otherwise H-covered Ge/Si(001)-(2×1) with 1 ML Ge, reaction SiHCl* → Si* + HCl(g) (elimination from an adsorbed fragment; the group's Cl leaves with one of its own H atoms) bridging the two atoms of one dimer (Ge and Ge), 2.36 nm² surface cell; transition-state theory on HSE06-D3(BJ)//r2SCAN+rVV10 with a CCSD(T) cluster correction (remark: not checked against measurements); log10 of the rate constant of crossing the barrier in s⁻¹ (400 °C): -6.6; log10 of the rate constant of crossing the barrier in s⁻¹ (600 °C): -1.9; log10 of the rate constant of crossing the barrier in s⁻¹ (800 °C): 1.1; log10 of the rate constant of crossing the barrier in s⁻¹ (1000 °C): 3.1